Simulation summary

Task: estimate the GGA-PBEsol result for the (11-20) face of CdPb3Te4 (space group R-3m) (11.2 Å slab).
Answer: ionisation energy 4.71 eV

Q: What does HISS give for a substitutional Br impurity at the Cl site in a sheet of CdClI (on 1 of 12 sublattice sites)?
A: The ionisation energy is 7.45 eV.

Task: estimate the r²SCAN result for the (010) face of sanguite (potassium copper trichloride) (13.7 Å slab) (remark: not the ground state).
Answer: ionisation energy 5.94 eV

Q: What does HSE give for the (101) face of magnesium indium selenide (space group I-42m) (5.2 Å slab)?
A: The ionisation energy is 6.82 eV.